PBEsol run on Rb₅NaO₂Te (P4/mmm, No. 123), neutral Vac_Na defect, 36-atom simulation cell, with respect to the elemental phases finished: E_form = 2.12 eV
r2SCAN+D3(BJ) run on Hf₂TaS₃Se₃ (R3, No. 146), ultrathin sheet, 1L finished: ⟨dNN⟩ = 2.535 Å, separation of the outermost nuclei along the surface normal = 3.060 Å, a-axis length = 6.230 Å
PBEsol run on FeCoNiAl (F4̄3m, No. 216), neutral Ni_Al defect, supercell of 32 atoms finished: mean density of states in a window of roughly ±0.4 eV centred on EF = 0.922 states/eV per atom, spin polarization P close to the Fermi level = -56.99 %, max. atomic spin moment ms = 2.767 μB
optB86b-vdW run on W₂Ru₃Ir₃ (Pm, No. 6), Ag_Ir defect (site 3 of 3), 1/12 substitution (remark: doubtful: it includes the strain energy of another functional's geometry) finished: energy of substitution = 2.23 eV
HSEsol run on ZrO2 (Pca21), (110) surface, 3.6 Å film finished: electron affinity = 1.90 eV [experimental value: ZrO2 (phase not stated): electron affinity 2.5 eV]
r²SCAN run on BaH₂O₇Br₂ (C2/c, No. 15), Se_O defect (site 4 of 4), 1/14 substitution finished: energy of substitution = 2.40 eV
B3LYP run on MgCd₂Hg₄Te₇ (Cm, No. 8), Se_Te defect (next to 3 Cd and 1 Hg), 1/21 substitution finished: calculated largest energy gap near the Fermi level = 1.035 eV, calculated occupied-unoccupied gap = 1.035 eV
r2SCAN+D3(BJ)-ATM run on tantalum arsenide (TaAs) (P6₃/mmc, No. 194) finished: formation energy per atom = -0.55 eV per atom